formula & symmetry & case & functional & remark & result \\
\hline
AlRuVTa(110) surface & F$\bar{4}$3m & 4.4 Å thick film & r2SCAN & - & mean NN distance 2.535 Å; z$_{max}$ − z$_{min}$ of the slab's atomic positions 2.402 Å; closest atom–atom distance 2.444 Å \\
Zn$_{2}$AuBaGe & I4mm & indium dopant on a gold site, 1-in-5 replacement & BEEF-vdW & - & substitutional energy 0.6 eV \\
Ga$_{9}$ZrSc$_{2}$ & P4/mmm & neutral boron at an interstitial site, 48-atom supercell, referenced to the pure elements & SG4 & doubtful: it includes the strain energy of another functional's geometry & defect formation enthalpy ΔH$_{f}$ 1.8 eV \\
Ag2SbBS4 & Pmn21 & neutral B vacancy, 32-atom cell, from the pure elements & PET-OMat-S (machine-learned potential) & - & defect formation enthalpy ΔH$_{f}$ 1.7 eV \\
A15 Ta3Au & Pm-3n & Re substituting for Ta, 1 in 24 & r2SCAN & - & substitutional energy 0.1 eV \\
Fe$_{2}$Si & P$\bar{3}$m1 & palladium dopant on a silicon site, 1-in-12 replacement & PBEsol & - & substitutional energy 2.5 eV \\
Al$_{3}$Fe$_{4}$B$_{2}$ & P4/mmm & silicon dopant on an aluminum site (next to 2 Al, 4 B and 8 Fe), 1-in-12 replacement & LDA & - & substitutional energy 0.0 eV \\
VWO$_{4}$ & P$\bar{4}$2$_{1}$m & - & MACE-MPA-0 (machine-learned potential) & doubtful: it relaxed to a cell whose proportions differ from the given one's by over 8% & stiffness matrix element C44 75.02 GPa; ν$_{H}$ 0.321; aggregate compressional wave velocity V$_{P}$ 6.278 km s⁻¹; transverse elastic wave velocity in the polycrystal 3.223 km s⁻¹; Debye temperature (elastic) 475.8 K \\